First-principles data

PET-OMAD-S (machine-learned potential) predicts that an Ir₂Rh₃(010) slab [#11] (film thickness 5.7 Å) has an E_surf of 2.80 J/m2.
EAM (force field) gives a Ti₃Co₂Cu₃(101̄0) slab [#189] (film thickness 5.6 Å) an E_surf of 1.71 J/m2.
GGA-PBEsol predicts that a Cu₂SiTe₃(100) slab [#44] (film thickness 6.3 Å) has an E_surf of 0.34 J/m2.
optPBE-vdW gives a SrCaAg(100) slab [#107] (film thickness 9.5 Å) an E_surf of 0.64 J/m2.
HSE gives the (100) surface of NiAu5 [C2/m] (17.5 Å film) (remark: doubtful: it includes the strain energy of another functional's geometry) an E_surf of 1.00 J/m2.
HSE predicts that the (110) surface of YbB6 [Pm-3m] (5.8 Å film) (remark: doubtful: it includes the strain energy of another functional's geometry) has an E_surf of 3.30 J/m2.
GGA-PBEsol predicts that the (010) surface of ScPdAu4 [C2/m] (4.3 Å film) has an E_surf of 1.38 J/m2.
r²SCAN predicts that a KRuPb₂O₆(010) slab [#14] (film thickness 9.4 Å) (remark: doubtful) has an E_surf of 0.25 J/m2.